Calculated properties

Within r²SCAN+rVV10, polar orthorhombic (Pca21) ZrO2 with uncompensated vacancies on 1.56% of the O sites ((111) film at +2% biaxial strain, Zr32O63 cell, single domain, axis 1 the long one and 3 along the polarization as counted from fluorite) (remark: not checked against measurements) is found to have a piezoelectric constant d33,f of a clamped film (along its normal) of -0.95 pm/V.
polar orthorhombic (Pca21) ZrO2 with Gd on 6.25% of the cation sites and compensating vacancies on 1.56% of the O sites ((111) film at -1% biaxial strain, one quasi-random Zr30Gd2O63 cell, single domain, axis 1 the long one and 3 along the polarization as counted from fluorite) was studied in DFT (PBEsol) (remark: not checked against measurements; functionals disagree widely), where its piezoelectric constant d33,f of a clamped film (along its normal) equals -1.83 pm/V.
polar orthorhombic (Pca21) HfO2 with Ca on 3.12% of the cation sites and compensating vacancies on 1.56% of the O sites ((001) film at -2% biaxial strain, one quasi-random Hf31CaO63 cell, single domain, axis 1 the long one and 3 along the polarization as counted from fluorite) was studied in r²SCAN+rVV10 (remark: not checked against measurements), where its piezoelectric constant d33,f of a clamped film (along its normal) equals -1.78 pm/V.
polar orthorhombic HfO2 with Ti substituting for 6.25% of the cations ((001) film, +2% biaxial strain, Hf30Ti2O64 SQS cell, single domain, axis 1 = long axis, axis 3 ∥ P (fluorite reference)) was studied in r2SCAN meta-GGA (remark: not checked against measurements), where its piezoelectric constant d33,f of a clamped film (along its normal) equals -6.45 pm/V.